First-principles data

- NaGeP [R3m]: MS1 m_h* (harmonic average over directions) 0.492 m₀
- Na2HfTeO6 [R-3]: MS1 calculated E_g (direct) 3.457 eV